First-principles data

transition-state theory on optB88-vdW//r²SCAN+rVV10 run on clean W(110), MoCl5 adsorbed on a full inhibitor layer of pentanenitrile (bound by BuCN → C5H8N* + ½ H2; 2.7 per nm²), less one molecule per cell,, 1.48 nm² periodic slab model (remark: not checked against measurements; its electronic state is in doubt; with estimated vibrations) finished: activation energy of non-dissociative desorption at 400 °C (Arrhenius) = 4.19 eV, log10 k_des (k_des in s⁻¹) for desorption of the intact molecule at 250 °C = -21.7, log10 k_des (k_des in s⁻¹) for desorption of the intact molecule at 400 °C = -12.7, log10 k_des (k_des in s⁻¹) for desorption of the intact molecule at 550 °C = -7.0